First-principles data

When SnCu<sub>3</sub> [#194] (under biaxial strain of -1% in the (0001) plane) is calculated with GGA-PBEsol (remark: without LO-TO splitting), the top zone-centre optical mode is 227 1/cm.